Formula	Symmetry	Theory	Result
MgAgPdAl₂ intermetallic	P1̄	r²SCAN	density of states within about 0.4 eV of the Fermi level 0.252 states/eV per atom; energy of mixing from MgAg2Al2 and MgPd2Al2 in the C2/m structure -21.29 meV/atom
TaFeAs	Pnma	r²SCAN	density of states within about 0.4 eV of the Fermi level 0.464 states/eV per atom